Computed values

NbGe2 (P6422)
functional: DFT (r2SCAN)
wavenumber shift per unit pressure of the highest-lying mode: 2.8 cm-1/GPa
Gruneisen parameter of the highest phonon mode: 1.65
lowest Grüneisen parameter among modes from 50 cm-1 upward: 0.7
B_0: 153 GPa